Simulation summary

When one HCl molecule in compacted SiO2 glass is calculated with PBE0-D3(BJ) on r²SCAN+rVV10 geometries (remark: not checked against measurements; the glass is a bond-switching model; for the intact gas, which may also react with the glass), the energy of solution at the energetically preferred site (w.r.t. the free gas, negative means bound, median of 5 model cells) is -0.03 eV. We ran r²SCAN+rVV10 on one N2 molecule in a-SiCN:H (21 at.% H, Si46N32C26H28) (remark: not checked against measurements; the glass is a bond-switching model; for the intact gas, which may also react with the glass; in some cells counted from a lower form of the glass) and found that its energy of solution at the energetically preferred site (w.r.t. the free gas, negative means bound, median of 5 model cells) is -0.25 eV and its ZPE-corrected solution energy at the most stable site (relative to the free gas, negative if bound, median of 5 cells) is -0.22 eV. When one CO2 molecule in amorphous SiC:H with a hydrogen content of 42 at.% (simulation cell Si40C44H60) is calculated with PBE0-D3(BJ) on r²SCAN+rVV10 geometries (remark: not checked against measurements; the glass is a bond-switching model; for the intact gas, which may also react with the glass), the energy of solution at the energetically preferred site (w.r.t. the free gas, negative means bound, median of 5 model cells) is -0.17 eV. We ran r²SCAN on r²SCAN+rVV10 geometries on one H2 molecule in Si3N4 in non-crystalline form (remark: not checked against measurements; a learned potential made the glass; for the intact gas, which may also react with the glass) and found that its energy of solution at the energetically preferred site (w.r.t. the free gas, negative means bound, median of 5 model cells) is 0.18 eV. When one CH4 molecule in Si44N62H26 supercell representing amorphous SiN:H with 20 at% H is calculated with r²SCAN on r²SCAN+rVV10 geometries (remark: not checked against measurements; the glass is a bond-switching model), the energy of solution at the energetically preferred site (w.r.t. the free gas, negative means bound, median of 5 model cells) is 0.62 eV. When one Cl2 molecule in BPSG (Si28B6P4O75 model, Si:B:P = 14:3:2) is calculated with rev-vdW-DF2 on r²SCAN+rVV10 geometries (remark: not checked against measurements; the glass is a bond-switching model), the energy of solution at the energetically preferred site (w.r.t. the free gas, negative means bound, median of 5 model cells) is -0.39 eV. When one H2 molecule in Si4O5N2 in non-crystalline form is calculated with r²SCAN+rVV10 (remark: not checked against measurements; a learned potential made the glass), the energy of solution at the energetically preferred site (w.r.t. the free gas, negative means bound, median of 5 model cells) is -0.13 eV and the ZPE-corrected solution energy at the most stable site (relative to the free gas, negative if bound, median of 5 cells) is -0.06 eV. When one Xe atom in non-crystalline SiOCN with 11 atom % H (represented by Si40O40N18C10H14) is calculated with rev-vdW-DF2 on r²SCAN+rVV10 geometries (remark: not checked against measurements; the glass is a bond-switching model), the energy of solution at the energetically preferred site (w.r.t. the free gas, negative means bound, median of 5 model cells) is -0.38 eV.